{"formula": "tetragonal LaMnGe", "sg": "P4/nmm", "case": "+2% [001] uniaxial strain", "xc": "GGA-PBEsol", "theoretical bandgap energy [eV]": 0.00}
{"formula": "tetragonal SnGeSi₄N₈", "sg": "I4̄", "xc": "GFN1-xTB (tight binding)", "me* [m_e]": 1.09}
{"formula": "orthorhombic LiSnNO", "sg": "Pmmn", "xc": "GGA-PBEsol", "unit cell dimension a [Å]": 3.149, "b [Å]": 4.303, "lattice parameter c [Å]": 6.303, "density ρ [g/cc]": 6.054, "average nearest-neighbor distance [Å]": 2.149}
{"formula": "rhombohedral CaLu₂ZrO₆", "sg": "R3", "xc": "MACE-MPA-0+D3(BJ) (machine-learned potential)", "arithmetic mean of the Voigt and Reuss shear moduli [GPa]": 67.30, "Young's modulus (Voigt–Reuss–Hill average) [GPa]": 175.1, "C11 [GPa]": 261.5, "C12 [GPa]": 129.2, "C13 [GPa]": 90.96, "C33 [GPa]": 196.9}
{"formula": "tetragonal CaCuZn₂Se₄", "sg": "I4̄2m", "xc": "LDA", "theoretical bandgap energy [eV]": 0.00}
{"formula": "Ti2Rh", "sg": "I4/mmm", "case": "at 7.5 GPa", "xc": "r2SCAN+SOC", "cell volume per atom [Å³ per atom]": 14.6}
{"formula": "triclinic CoRh₃Bi₄P₄", "sg": "P1", "case": "under biaxial strain of -2% in the (100) plane", "xc": "r²SCAN", "cell volume per atom [Å³ per atom]": 18.7}
{"formula": "rhombohedral Ga₂Al₅P₄Bi₃", "sg": "R3m", "xc": "r2SCAN+SOC", "cell volume per atom [Å³ per atom]": 25.0}
{"formula": "monoclinic Cs₂BaPb₂Te₄", "sg": "C2/m", "xc": "HSE06", "theoretical bandgap energy [eV]": 1.39}
{"formula": "Ag2InAlS2TeSe", "sg": "P1", "xc": "PET-MAD-S 1.6 (machine-learned potential)", "formation energy [eV per atom]": -0.63}
{"formula": "trigonal K₆OSe₂", "sg": "P3̄m1", "xc": "LAK", "theoretical smallest direct gap [eV]": 2.061}
{"formula": "cubic ZnCu₇", "sg": "Fm3̄m", "xc": "GGA-PBEsol", "B0 [GPa]": 157}
{"formula": "tetragonal Mo₂RhNi", "sg": "P4/mmm", "xc": "HSE06", "remark": "without LO-TO splitting", "maximum zone-center phonon frequency (no LO-TO splitting) [1/cm]": 232}
{"formula": "monoclinic Mg₂Zn₅STe₆", "sg": "Cm", "xc": "r²SCAN", "cell volume per atom [Å³ per atom]": 28.5}
{"formula": "orthorhombic IrCu₂Al₄", "sg": "Cmmm", "case": "P = 4.5 GPa", "xc": "r²SCAN", "distance from copper to the furthest atom in its first coordination sphere [Å]": 3.019, "volume change [%]": -2.802}
{"formula": "cubic TaCu₂", "sg": "Fd3̄m", "case": "under biaxial strain of +0.8% in the (110) plane", "xc": "MACE-MPA-0 (machine-learned potential)", "strain energy Es [meV atom⁻¹]": 1.350, "average in-plane stress (σxx + σyy)/2 (tensile > 0) [GPa]": 1.966}
{"formula": "rhombohedral ordered Hg₀.₂₅Zn₀.₇₅S", "sg": "R3m", "xc": "GGA-PBEsol", "me* [m_e]": 0.12}
{"formula": "Sc4PtAuAg6", "sg": "I4mm", "xc": "HSE06", "theoretical bandgap energy [eV]": 0.00}
{"formula": "cubic Cs₂NaNF₆", "sg": "Fm3̄m", "case": "P = 3 GPa", "xc": "SCAN+rVV10", "me* [m_e]": 1.51}
{"formula": "rhombohedral Al₇P₂As₃Bi₂", "sg": "R3m", "xc": "GGA-PBEsol", "formation energy [eV per atom]": -0.25}
{"formula": "CsBe2I5", "sg": "C2", "xc": "SCAN", "cell volume per atom [Å³ per atom]": 38.4}
{"formula": "Zr3SiAs", "sg": "Cmcm", "xc": "r²SCAN", "cell volume per atom [Å³ per atom]": 20.9}
{"formula": "monoclinic CaLaY₂Te₄", "sg": "P2/m", "case": "+1.6% [001] uniaxial strain, lateral dimensions fixed", "xc": "GGA-PBEsol", "electronic density of states near the Fermi level (within about 0.2 eV) [states/eV per atom]": 0.534, "strain energy Es [meV atom⁻¹]": 2.202, "axial stress under uniaxial loading (tensile positive) [GPa]": 1.436}
{"formula": "monoclinic ThSnSe₃", "sg": "P2₁/m", "xc": "MACE-MPA-0 (machine-learned potential)", "arithmetic mean of the Voigt and Reuss shear moduli [GPa]": 21.54, "Young's modulus (Voigt–Reuss–Hill average) [GPa]": 53.98, "Poisson's ratio (Hill)": 0.253, "vL (polycrystal) [km/s]": 3.102, "S-wave velocity of the polycrystalline material [km/s]": 1.784, "Debye temperature ΘD from the average sound velocity [K]": 192.4}